Calculated properties

With MGGAC, we obtain for monoclinic Hf2O7Ti2 (space group C2/m, No. 12) (on the lattice of Lu2Hf2O7) a net spin moment of 0.18 μB/atom.
With DFT (r2SCAN), we obtain for cubic AgCr2S4 (space group Fd-3m, No. 227) (spins parallel) a net spin moment of 0.74 μB/atom.
With TM, we obtain for hexagonal Cu2In3Ti3 (space group P-62m, No. 189) (+1.6% biaxial strain in the (0001) plane, other dimensions held) a net spin moment of 0.09 μB/atom.
With hybrid DFT (HSE06), we obtain for cubic Co2ErZr (space group Fm-3m, No. 225) (+3% biaxial strain in the (110) plane) a net spin moment of 1.10 μB/atom.
With rev-vdW-DF2, we obtain for hexagonal Se8VW3 (space group P-6m2, No. 187) (+1.6% biaxial strain in the (10-10) plane) a net spin moment of 0.07 μB/atom.
With hybrid DFT (HSE06), we obtain for orthorhombic CrCu2GeSe4 (space group Pmn21, No. 31) a net spin moment of 0.50 μB/atom.
With hybrid DFT (HSE06), we obtain for NaBaVF6 (space group P312) a net spin moment of 0.22 μB/atom.
Calculations on tetragonal CoCuPt4Ru2 (space group P4/mmm, No. 123) with HISS yield a net spin moment of 1.19 μB/atom.